Calculated properties

the lithium oxide (111)/hexagonal gallium nitride (0001)B interface, lattice match 2 was studied in r²SCAN+rVV10 with HSE06 band edges, where its ΔEv (Li2O relative to GaN) equals -0.392 eV and its ΔEc (Li2O relative to GaN) equals 3.08 eV.